Calculated properties

PtCrTaO6 (P42nm) by r2SCAN+U => Bader partial charge averaged over Pt sites 1.72 e, Bader partial charge averaged over Cr sites 1.93 e, Bader partial charge averaged over Ta sites 3.05 e, Bader partial charge averaged over O sites -1.12 e
Ag1 Au6 Ga2 (Amm2) by r2SCAN => Bader partial charge averaged over Ag sites 0.23 e, Bader partial charge averaged over Au sites -0.24 e, Bader partial charge averaged over Ga sites 0.61 e
Ba4 Cl1 I1 N2 (R-3m) by r2SCAN+rVV10 => Bader partial charge averaged over Ba sites 1.34 e, Bader partial charge averaged over N sites -1.86 e, Bader partial charge averaged over I sites -0.79 e, Bader partial charge averaged over Cl sites -0.85 e
In2 Nb1 Ti3 (P4/mmm) by r2SCAN => Bader partial charge averaged over Ti sites 0.87 e, Bader partial charge averaged over Nb sites -0.71 e, Bader partial charge averaged over In sites -0.95 e
Mg4 Sb1 Sn1 (P4/mmm) by r2SCAN => Bader partial charge averaged over Mg sites 1.47 e, Bader partial charge averaged over Sn sites -3.17 e, Bader partial charge averaged over Sb sites -2.70 e
Co1 Na1 Se3 Ti1 (P21/m) by r2SCAN => Bader partial charge averaged over Na sites 0.87 e, Bader partial charge averaged over Co sites 0.44 e, Bader partial charge averaged over Ti sites 1.69 e, Bader partial charge averaged over Se sites -1.00 e
La3Si3Cl2 (C2/m) by r2SCAN+rVV10 => Bader partial charge averaged over La sites 1.56 e, Bader partial charge averaged over Si sites -1.02 e, Bader partial charge averaged over Cl sites -0.80 e
SrTe2 (I4/mcm) by r2SCAN+rVV10 => Bader partial charge averaged over Sr sites 1.47 e, Bader partial charge averaged over Te sites -0.73 e